## NaMnNbO3 in P3m1
r2SCAN+U results
shear modulus: 59 GPa
Young's modulus: 156 GPa

## SrGe2Si2O7 in R-3
hybrid DFT (HSE06) results
computed least direct gap: 4.88 eV

## MgCoSb6 in C2/c
r2SCAN+rVV10 results
formation energy: -0.09 eV per atom

## Sr7Ti2Ta4O21 in R32, no spin
DFT (r2SCAN) results
volume: 12.9 Å³ per atom